Calculated properties

We ran HSE06 on the vacancy-Al pair (Vac_{O}–Al_{La}) in A-La2O3 (charge -1, spin 1/2, on the O site with 4 La at a mean 2.39 Å, about Cs symmetry, nucleus: La with 7 O at 2.36 to 2.77 Å, 4.01 Å from the atom with the most spin, mean of 2 alike) and found that its net spin on the atom (in its Voronoi cell) is 0.003 electrons, its net d spin on the atom (in its PAW sphere) is 0.001 electrons and its net f spin on the atom (in its PAW sphere) is 0.001 electrons. We ran harmonic transition-state theory on optB88-vdW//rev-vdW-DF2 on the reaction Ru(cymene)(tmm)* → Ru(CH2C(CH)CH2)(cymene)* + H* on Ru(0001) precovered with 5.0 O per nm² (1.59 nm² cell, cymene: p-cymene, tmm: trimethylenemethane) (remark: the same calculation in rev-vdW-DF2 missed its lab check on clean surfaces' barriers; the barrier may be too low, as DFT didn't follow the whole path; any barrier to entering the layer is left out; may be too fast, as any rise to the separated fragments isn't counted) and found that its log10 of the reaction probability per collision from the gas (300 °C, if the layer doesn't block it) is 0.0. We ran r²SCAN on a Ru-for-In substitution (Ru_{In}) in bixbyite In2O3 in Ia-3 (indium site having 6 oxygen neighbours, mean distance 2.18 Å, excess of spin-up over spin-down worth 2 μB at charge +1 and 1 μB at charge 0) (remark: one charge would lose its carrier to a band; such energies were too low in their lab check) and found that its vertical photoionization energy (electron release from charge 0) is 0.29 eV. When Ir(acac)3 on Ir(111) with 23.6 preadsorbed B atoms per nm² (1.61 nm² cell, acac: acetylacetonate) is calculated with optB88-vdW//rev-vdW-DF2 (remark: the same calculation in rev-vdW-DF2 missed its lab check on clean surfaces; the search may have missed a lower arrangement of the layer; the clean surface was searched harder than the layer), the change in adsorption energy from the clean surface (positive if weaker) is 0.37 eV. We ran optB88-vdW//rev-vdW-DF2 on MoOF4 adsorbed on Mo(110) precovered with 10.7 F per nm² (1.12 nm² cell) (remark: the same calculation in rev-vdW-DF2 missed its lab check on clean surfaces; the layer rearranges into a higher form than its reference, and a lower one may exist; an adsorbed state may be short-lived; it may split as it lands; the layer has a lower arrangement that the search missed) and found that its change in adsorption energy from the clean surface (positive if weaker) is 1.29 eV. We ran LAK on r2SCAN geometries on an O atom (bonded to 1 In and 3 Zn; 3.35 Å from the defect) at interstitial H (charge -1; as a hydroxyl; nearest metals Zn at 2.3 Å, Ga at 2.6 Å, In at 2.7 Å, In at 2.7 Å and In at 2.8 Å) in amorphous In-Ga-Zn oxide (In:Ga:Zn = 1:2:1) (remark: such values missed their lab check; a learned potential made the glass; metals trap two of the electrons, and in HSE06 such forms are almost never as stable as charge +1; includes a lasting rearrangement of the glass) and found that its quadrupole coupling C_Q of ¹⁷O is -1.73 MHz. When polar orthorhombic (Pca21) ZrO2 with In on 6.25% of the cation sites and compensating vacancies on 1.56% of the O sites ((111) film at +2% biaxial strain, one quasi-random Zr30In2O63 cell, lowest unconstrained path found for polarization reversal in 32 formula units) is calculated with r2SCAN+rVV10, the volume per cation site (at the transition state) is 34.55 Å³ and the computed band gap (at the transition state) is 3.92 eV. We ran r²SCAN on an In atom (bonded to 5 O; 2.85 Å from the defect) at interstitial H (charge +1; as a hydroxyl; nearest metals Zn at 2.4 Å, In at 2.7 Å, In at 2.8 Å, In at 3.0 Å and In at 3.5 Å) in amorphous oxide of In and Zn in the atomic ratio 5:1 (remark: not checked against measurements; a learned potential made the glass; without the cell's charged background, about 0.2 eV higher per unit of positive charge; with the core hole its sign may differ) and found that its initial-state In 1s binding-energy shift (relative to its element's mean in the defect-free film) is -0.06 eV and its initial-state In 1s binding-energy shift (relative to the same atom without the defect) is 0.26 eV. When the Mg-C pair (Mg_{Al}–C_{N}) in AlN (charge +1, spin 1/2, about C1 symmetry, nucleus: Al with 3 N at 1.86 to 1.88 Å and 1 C at 1.93 Å, 1.93 Å from the atom with the most spin) is calculated with PBEsol on HSE06 geometries (remark: this charge is never the stable one; the isotropic part lacks core polarization), the isotropic ²⁷Al hyperfine coupling a is -20.4 MHz and the axial ²⁷Al hyperfine coupling b (A∥ = a + 2b) is -0.45 MHz. We ran PBEsol ΔSCF on HSE06 geometries on an O atom (bonded to 1 S at 1.53 Å and 1 Ga at 1.92 Å with an angle of 131°; bonded to the added S; 3.4 Å into the amorphous InGaZnO4 from the interface) at an O vacancy with added S (charge +6; 2.8 Å into the amorphous InGaZnO4 from the interface) in a stack of amorphous SiO2 on an amorphous InGaZnO4 substrate (remark: atoms' shifts narrowly missed their lab check; one small model of the interface; includes a wider rearrangement of the stack; an unsure alignment; atoms move off their sites; the passivant doesn't stay bonded at the defect) and found that its core-level O 1s binding-energy shift (relative to the same atom without the defect) is 2.17 eV, its initial-state part of the O 1s shift (relative to the same atom without the defect) is 1.74 eV and its final-state (screening) part of the O 1s shift (relative to the same atom without the defect) is 0.43 eV. When gaseous HfCl3(NCO) (name: trichloro(isocyanato)hafnium) is calculated with binary-encounter-Bethe (BEB) theory on G0W0 levels//ωB97X-D3(BJ) (remark: not checked against measurements), the electron-impact ionization rate coefficient (Maxwellian electrons, kT = 2 eV) is 2.4e-16 m³/s, the electron-impact ionization rate coefficient (Maxwellian electrons, kT = 3 eV) is 2.6e-15 m³/s, the electron-impact ionization rate coefficient (Maxwellian electrons, kT = 5 eV) is 2.1e-14 m³/s and the electron-impact ionization rate coefficient (Maxwellian electrons, kT = 10 eV) is 1.2e-13 m³/s. When a surface Cu atom (bonded to 2 O, and to C and Mo of the adsorbate; 0.8 Å below the adsorbate-free surface's top heavy atom) beside intact adsorbed Mo(CO)6 on clean (111) surface of Cu2O (adsorbed at an areal density of 0.81/nm²) is calculated with PBEsol ΔSCF on r2SCAN+rVV10 geometries (remark: its lab check passed, but had no case like this; another termination may be more stable; the surface is metastable, as it has a lower form; partly dissociated, with a bond stretched by over 18%; includes a rearrangement of the slab; its calibration, in a metal, may not carry over; a bond of the surface opens; less sure for a transition metal in a compound), the core-level Cu 2p3/2 binding energy (from the vacuum level of the adsorbate-free surface, calibrated to one measured line) is 937.53 eV. We ran HSE06 on r2SCAN+rVV10 geometries on the polar Pca2₁ phase of Hf0.75Zr0.25O2 with 12.5 cat.% Sc and compensating vacancies on 3.12% of O sites (stress-free, one Hf21Zr7Sc4O62 SQS, homogeneous ferroelectric reversal along the tetragonal-mediated path) and found that its computed band gap (at the transition state) is 5.64 eV. We ran HSE06-D3(BJ)//r2SCAN+rVV10 on the etch step (*O)Si(OH)3 + H2O(g) + H2O(g) → *OH + H2O(g) + Si(OH)4(g) (H2O breaking the last Si-O back bond, with a second H2O as the proton's relay; once the site has reacted with 2 H2O) on amorphous SiO2 surface bearing 4.1 OH per square nanometer (initial d(Si-O) = 1.62, 1.63, 1.63, 1.63 Å at the reacting Si, 1.63 Å bond broken, cell area 1.45 nm²) (remark: not checked against measurements; one patch of a glass that a learned potential made; one site of one small amorphous model; the surface is metastable, as it has a lower form) and found that its co-adsorption energy of both molecules before reaction (negative if bound) is -1.39 eV, its reaction energy (from the separated reactants to the separated products) is 0.80 eV, its reaction energy (from the separated reactants to the adsorbed products, before desorption) is -0.89 eV and its desorption energy of both gaseous products is 1.69 eV. We ran r²SCAN on a Ga atom (bonded to 4 O; 3.88 Å from the defect) at interstitial H (charge +1; as a hydroxyl; nearest metals In at 2.7 Å, In at 2.7 Å, In at 2.8 Å, Ga at 3.0 Å and Ga at 3.4 Å) in amorphous oxide of In and Ga in the atomic ratio 1:1 (remark: such values missed their lab check; a learned potential made the glass) and found that its quadrupole coupling C_Q of ⁷¹Ga is 12.7 MHz and its field-gradient asymmetry η is 0.86. We ran optB86b-vdW on r2SCAN geometries on Pd diffusing by the vacancy mechanism in TiSi in Pnma (on the Ti site, paired with a V_Ti, axes b < c < a) (remark: the same calculation in r2SCAN missed its lab check) and found that its activation energy of diffusion at a fixed vacancy concentration is 2.76 eV. When interstitial O paired with Ir substituting for Cu in Cu in Fm-3m (108-site supercell, pair separation 4.07 Å, 1 common host neighbor, O coordinated by 6 Cu) is calculated with r²SCAN (remark: not checked against measurements), the binding energy (positive if they attract) is -0.004 eV. We ran r²SCAN on InAs in F-43m (in shear on (001) along [100], other stresses relaxed) and found that its volume change (at 1.4% shear strain) is 0.0 %, its volume change (at 3.5% shear strain) is 0.0 %, its volume change (at 7% shear strain) is 0.0 %, its volume change (at 10.5% shear strain) is -0.1 %, its volume change (at 14% shear strain) is -0.1 % and its volume change (at 17.5% shear strain) is -0.1 %. When Hf0.5Zr0.5O2 in the antipolar Pbca structure, dual-substituted on the cation sublattice with 6.25% Ba and 12.5% Ta (unstressed, disorder represented by a single Hf13Zr13Ta4Ba2O64 quasirandom cell) is calculated with r²SCAN (remark: not checked against measurements), the shortest edge of the pseudocubic cell is 5.059 Å, the middle edge of the pseudocubic cell is 5.115 Å and the longest edge of the pseudocubic cell is 5.283 Å. We ran r2SCAN on r2SCAN+rVV10 geometries on the reaction Si-H + H2S → Si-SH + H2 of one molecule with one Si-H bond in H12Si108 model of a-Si:H with 10% H (selected Si–H bond, r = 1.5 Å, low TS energy, Si (attacked) bound to 1 H and 3 Si, H (leaving) bound to 1 Si) (remark: not checked against measurements; a learned potential made the glass; other bonds change too; some cells of the glass have a lower form) and found that its energy of the molecule beside the bond before it reacts (relative to the free gas and the empty glass) is 0.03 eV. We ran PBEsol on the band of the rock of CH3 bonded to In (the 2nd highest in wavenumber of 3 such; one mode per cell) at the reacting site after the step InMe3 → InMe2* + Me* on bare Rh(111) (1.0 nm² cell) (remark: such values missed their lab check in r2SCAN+rVV10; the product may have lower forms) and found that its harmonic wavenumber is 655 cm-1. We ran ωB97M-V//ωB97X-D3(BJ) on the gas-phase dissociative electron attachment e⁻ + SeMe(NEt2) → Se(NEt2)⁻ + CH3 (remark: not checked against measurements) and found that its thermochemical threshold energy at 0 K is 0.73 eV. We ran HSE06 on an O vacancy with added H near the interface of amorphous Al2O3 on β-Ga2O3(-201) (3.1 Å into the amorphous Al2O3 from interface 1) (remark: one site in one model; the passivant doesn't stay bonded at the defect; its depth differs with its charge) and found that its net spin moment (charge state +3) is 0.00 μB, its length of the H atom's shortest bond, to O (charge state +3) is 0.978 Å and its intrinsic atomic orbital (IAO) charge of the H atom (charge state +3) is 0.39 e. We ran PBEsol ΔSCF on r2SCAN+rVV10 geometries on a C atom (in C4H10Ga; bonded to 2 H, C and Ga; one of 2 alike) of the adsorbed product of the step O-H* + GaEt3 → O-GaEt2* + C2H6 on hydroxylated alpha-phase Al2O3 (0001) with 15.3 × 10¹⁴ bridging OH groups per cm² (adsorbed at an areal density of 0.73/nm²) (remark: not checked against measurements; the product may have lower forms) and found that its core-level C 1s binding-energy shift (relative to C bonded to 2 H, C and Ga in gaseous GaEt3) is -1.34 eV. When Li on Ga's site next to interstitial F in wurtzite GaN in P63mc (net spin 1 μB at charge 0 and 0 μB at charge -1) is calculated with DD-r2SCAN (remark: the same atoms are lower as another defect; such barriers missed their lab check, and real ones can be far lower), the classical capture barrier from the configuration-coordinate curves (electron capture at charge 0) is 0.83 eV, the Marcus capture barrier (electron capture at charge 0) is 0.84 eV and the Marcus capture barrier (hole capture at charge -1) is 0.10 eV. We ran harmonic transition-state theory on rev-vdW-DF2 on the reaction AlFI2* → AlI2* + F* on Al-terminated NiAl(100) (remark: this method missed its lab check on barriers) and found that its log10 of the forward rate constant in s⁻¹ (200 °C) is 7.8, its log10 of the forward rate constant in s⁻¹ (300 °C) is 8.6, its log10 of the forward rate constant in s⁻¹ (400 °C) is 9.2 and its log10 of the reaction probability per collision from the gas (300 °C) is 0.0. We ran B3LYP-D4/C-PCM on the first transition state in the aqueous cleavage of the In-N bond of In(OH)2(H2O)-NHIn(OH)2(H2O) (a cluster model of InN) by H2O2 (keeping its O-O bond) (3 further explicit waters, etchant at 1 mol/L, a path on which the metal first binds the new group; at this point: In-O forms and H transfer) and found that its magnitude of the imaginary frequency is 710 cm-1, its In-O distance (forming bond) is 2.396 Å and its angle between the forming bond and the bond to the leaving group is 80 degrees. When the reaction Si-N + HCl → Si-Cl + H-N of one molecule with one Si-N bond in hydrogenated amorphous silicon carbonitride (a-SiCN:H, 21 at.% H, Si46N32C26H28 cell) (one site picked for a low product, d(Si–N) = 1.79 Å, CN(attacked Si) = 1 H + 3 N, CN(leaving N) = 3 Si, ∠Si–N–Si = 89° and 120° to this bond) is calculated with rev-vdW-DF2 on r2SCAN+rVV10 geometries (remark: barely checked against measurements; the glass is a bond-switching model; this glass's gap and easiest reactions may be those of defects; probably about 0.2 eV too low, to judge by coupled cluster on molecules; the highest of 2 saddles), the transition-state energy (relative to the free gas and the empty glass) is 0.64 eV and the activation barrier (from the molecule's lowest state beside the bond) is 1.23 eV. We ran r2SCAN on HSE06 geometries on the N-Li pair (N_{O}–Li_{Mg}) in MgO (charge -1, spin 1/2, about C4v symmetry, nucleus: Mg with 5 O at 2.08 to 2.15 Å and 1 N at 2.10 Å, 2.1 Å from the atom with the most spin, mean of 4 alike) and found that its quadrupole coupling eQVzz/h of ²⁵Mg is -6.07 MHz and its net spin on the atom (in its Voronoi cell) is -0.003 electrons. When the second transition state in the aqueous oxidation of the Si-Si bond of SiF3-Si(GeH3)3 (a cluster model of SiGe) by H2O2 (3 further explicit waters, etchant at 1 mol/L, multistep oxidation; at this point: 2 Si-O bonds form, Si-Si breaks, O-O breaks and H transfer) is calculated with ωB97M-V/SMD//B3LYP-D4, the Si-Si Wiberg bond order (bond to the leaving group) is 0.63, the intrinsic atomic orbital charge on the central Si is 1.77 e, the intrinsic atomic orbital charge on the leaving Si is -0.06 e and the Si-O Wiberg bond order (forming bond) is 0.05. We ran r2SCAN+rVV10 on InMe3 adsorbed on Ge(111), with one H on each top Ge atom (coverage 0.80 per nm², intact) (remark: at best metastable, as a reacted form is lower in r2SCAN+rVV10) and found that its deformation energy of the surface is 0.01 eV, its deformation energy of the adsorbate is 0.01 eV, its interaction energy of the deformed adsorbate and surface is -0.45 eV and its nonlocal dispersion term of the adsorption energy is -0.26 eV. When an indium dangling bond with two As neighbours and one O neighbour plus an added F atom, near an Al2O3/InAs(001) (In-terminated) interface (0.5 Å from interface 2 on the InAs side, bottom cation-terminated InAs(001) surface in contact with Al2O3) is calculated with HSE06 (remark: one site in one model; the site was built around H, so may be tight; a lower structure may be missing; the passivant also bonds to other atoms; includes a wider rearrangement of the stack; not checked against measurements), the binding energy (positive if bound) relative to a free F atom (charge 0 before and after) is 4.85 eV.